Computed values

* monoclinic V2O5(001)/orthorhombic Mg2SiO4(101) stack: r2SCAN+rVV10 interfacial work of separation 0.66 J/m^2, minimum atom–atom distance between film and substrate 1.96 Å, interface dipole 1.79 eV
* P6/mmm AlB2(0001) on C2/m Ga4GeO8(20-1): r2SCAN+rVV10 (remark: this method failed a lab check: work of separation) interfacial work of separation 0.74 J/m^2
* rhombohedral Bi2Te2Se(0001)/cubic SrSe(100) stack: r2SCAN+rVV10 interfacial work of separation 0.30 J/m^2, minimum atom–atom distance between film and substrate 3.56 Å, interface dipole 0.25 eV
* rock-salt ThP(100)/cubic AlP(110) stack: r2SCAN+rVV10 (remark: this method failed a lab check: work of separation) interfacial work of separation 0.99 J/m^2